| Compound | Space group | System | Theory | Remark | Result |
|---|---|---|---|---|---|
| perovskite calcium metastannate | - | native calcium interstitial | HSE06 | further charges may be stable | double donor level (2+/1+) above Ev 4.10 eV; double donor level (2+/1+) below Ec 0.09 eV; donor level (1+/0) above Ev 4.16 eV; donor level (1+/0) below Ec 0.02 eV |
| NaTa3O8 | Ibam, orthorhombic | tungsten incorporated on the tantalum sublattice, Wyckoff 8j, x = 0.24, y = 0.26, z = 0 | HSE06 | - | donor level (1+/0) above Ev 3.20 eV; donor level (1+/0) below Ec 1.03 eV |
| orthorhombic-I hafnium(IV) oxide | Pbca, orthorhombic | native hafnium interstitial | r2SCAN with HSE06 band edges | further charges may be stable | donor level (1+/0) above Ev 4.38 eV; donor level (1+/0) below Ec 1.59 eV |
| BaCaMgAsP | Cmc21 | Tb on Ca's site | HSE06 | further charges may be stable; 4f levels left out | donor level (1+/0) above Ev 1.29 eV; donor level (1+/0) below Ec 0.02 eV |
| Cd3Te2Se | Cc, monoclinic | indium incorporated on the cadmium sublattice, at (0.0, 0.24, 0.52), Wyckoff 4a | HSE06 | - | donor level (1+/0) above Ev 1.46 eV; donor level (1+/0) below Ec 0.01 eV |
| Al2SbAs | I-42d, tetragonal | arsenic-site vacancy | HSE06 | further charges may be stable | transition level (1+/1−) above Ev 0.84 eV; transition level (1+/1−) below Ec 0.99 eV |
| CZSiS (Cu2ZnSiS4) | Pmn2_1, orthorhombic | nitrogen incorporated on the sulfur sublattice, at (0, 0.68, 0.34), Wyckoff 2a | DD-RSH-CAM | further charges may be stable | acceptor level (0/1−) above Ev 1.36 eV; acceptor level (0/1−) below Ec 1.94 eV |
| Cu2CdGeSe3S | Cm, monoclinic | indium incorporated on the cadmium sublattice | HSE06 | - | donor level (1+/0) above Ev 1.01 eV; donor level (1+/0) below Ec 0.01 eV |
| chromatite (calcium chromate(VI)) | - | dysprosium incorporated on the calcium sublattice | HSE06 | further charges may be stable; 4f levels left out | donor level (1+/0) above Ev 2.89 eV; donor level (1+/0) below Ec 0.81 eV |
| dilithium peroxide (Li2O2) | P-62m, hexagonal | fluorine incorporated on the oxygen sublattice, Wyckoff site 4h, x = 1/3, y = 2/3, z = 0.19 | DD-RSH-CAM | further charges may be stable | acceptor level (0/1−) above Ev 2.39 eV; acceptor level (0/1−) below Ec 4.92 eV |
| 2H-MoS2 | P63/mmc | interstitial N | DD-RSH-CAM | - | acceptor level (0/1−) above Ev 0.75 eV; acceptor level (0/1−) below Ec 0.72 eV |
| AgIr(SO4)2 | C2/m, monoclinic | fluorine incorporated on the oxygen sublattice, Wyck. 4i, x/a = 0.29, y/b = 0, z/c = 0.89 | r2SCAN with HSE06 band edges | - | transition level (1+/1−) above Ev 1.45 eV; transition level (1+/1−) below Ec 2.18 eV |